{"compound": "AlHS", "space_group": "Pnnm", "method": "r²SCAN+rVV10 shifted to the HSE06 gap", "real part of the refractive index for E ∥ a at 589 nm": 2.08, "refractive index n along [010] at λ = 589 nm": 2.06, "refractive index along the c axis at 589 nm": 2.13}
{"compound": "Au8Ge2In3", "space_group": "C2/m", "method": "r2SCAN", "enthalpy of formation [eV per atom]": -0.04}
{"compound": "Mg3(PO4)2·22H2O", "space_group": "P-1", "method": "r²SCAN+rVV10", "avg. Bader charge (Mg) [e]": 1.78, "avg. Bader charge (H) [e]": 0.64, "avg. Bader charge (P) [e]": 3.86, "avg. Bader charge (O) [e]": -1.37}
{"compound": "NiPdTi", "space_group": "C2/m", "method": "r2SCAN", "elastic constant C46 [GPa]": -12.5}
{"compound": "F6FrTa", "space_group": "R-3", "method": "r²SCAN shifted to the HSE06 gap+SOC", "refractive index in the long-wavelength limit": 1.51, "electronic dielectric constant": 2.27, "refractive index at a wavelength of 589 nm": 1.52, "birefringence in the long-wavelength limit": 0.012, "birefringence Δn at 589 nm": 0.013, "Abbe no.": 71}
{"compound": "B2HO9P2Rb", "space_group": "P21/c", "method": "r2SCAN", "elastic constant C11 [GPa]": 111, "elastic constant C12 [GPa]": 7.6, "elastic constant C13 [GPa]": 4.9, "elastic constant C22 [GPa]": 67.7, "elastic constant C23 [GPa]": 29.9, "elastic constant C33 [GPa]": 70.7}
{"compound": "double perovskite CoO6RuY2", "method": "r²SCAN+U shifted to the HSE06 gap", "calculated onset–gap separation (E_onset − E_gap) [eV]": 0.03, "optical absorption edge at 10 μm⁻¹ (direct transitions only) [eV]": 3.08, "α at 589 nm (direct transitions only) [per μm]": 3.8, "theoretical maximum power conversion efficiency of a 0.5 μm thick solar cell from direct absorption [%]": 21.4}
{"compound": "Mg8Ga2Sn", "space_group": "C2/m", "method": "r2SCAN", "shortest Mg–Ga bond length [Å]": 2.73, "shortest Mg–Sn bond length [Å]": 2.98}
{"compound": "CO3Sn", "space_group": "Pnma", "method": "r2SCAN", "electron effective mass m* [m_e]": 1.30}
{"compound": "Hf3ZrPt2", "space_group": "P4mm", "method": "r2SCAN", "enthalpy of formation [eV per atom]": -0.80}
{"compound": "Ir2La3PtSn3", "space_group": "P-62m", "method": "r2SCAN", "enthalpy of formation [eV per atom]": -0.96}
{"compound": "B2Co3Y", "space_group": "P6/mmm", "method": "r2SCAN", "remark": "metallic, and in good metals electrons carry most of the heat", "electronic thermal conductivity from the Wiedemann–Franz law at 300 K [W/mK]": 43, "B/G": 1.49, "longitudinal sound velocity [km s⁻¹]": 7.28, "speed of sound (transverse waves) [km s⁻¹]": 4.33, "average acoustic velocity [km s⁻¹]": 4.80, "Debye temperature [K]": 647, "minimum phonon thermal conductivity [W/mK]": 1.8, "experimental value": "Debye temperature 573 K (calorimetric, specific heat)"}